DFT results

crystal & space group & system & theory & remark & formation enthalpy [eV] \\
\hline
WGeSi & Amm2 & neutral Si antisite on the Ge site (next to 2 Ge, 3 Si and 5 W), 24-atom cell, chemical potentials of the pure elements & DFT-PBE & doubtful: it includes the strain energy of another functional's geometry & -0.76 \\
CsGaS$_{2}$-mC16 & - & neutral Cs monovacancy, 32-atom cell, chemical potentials of the pure elements & DFT-PBE & - & 3.65 \\
ZrTiSe$_{4}$ & P2/m & neutral Se monovacancy (next to 2 Ti and 1 Zr), biaxially strained by +2.4% in the (100) plane, supercell of 24 atoms, pure-element chemical potentials & PBE+D3(BJ) & - & 2.12 \\
1T-hafnium disulfide & P$\bar{3}$m1 & neutral H at an interstitial site, supercell of 27 atoms, under sulfur-rich conditions & MACE-MPA-0+D3(BJ) (machine-learned potential) & - & 0.26 \\